DFT results

Cu2HgGeTe2S2 in Pmn21 by GGA-PBEsol → Cu2HgGeS4–Cu2HgGeTe4 mixing energy (Pmn21 endmembers as reference) 33.38 meV per atom